First-principles data

Calculations on orthorhombic tungsten molybdenum sulfide W₃MoS₈ [Pmm2] (+1.6% (010) biaxial strain) with GFN1-xTB (tight binding) yield an electron effective mass of 0.72 m_e.
Calculations on GeSiS2Se2 [P1] (P1 order with 58% unlike pairs) with DFT (LDA) yield an electron effective mass of 0.51 m_e.